Calculations on the etch step F2(g) → F (on a further Si and a further Si) + F (on a further Si), with the surface's Si-Si parted (the first reaction of F2 near the Si-O back bond of (*O)2(*SiF)SiF; O inserted in two of its back bonds) on dimerized Si(100)-(2×1) with one terminal Si-F bond per dimer atom (computational cell spanning 1.18 nm² in the surface plane) with r2SCAN+rVV10 (remark: the saddle may be that of another motion) yield a scissile F–F bond length in the transition-state geometry of 1.41 Å.